Simulation summary

SnGeSi6O16 (C2); DFT (r2SCAN); energy of mixing from GeSi3O8 and SnSi3O8 in the C2 structure 1.114 meV/atom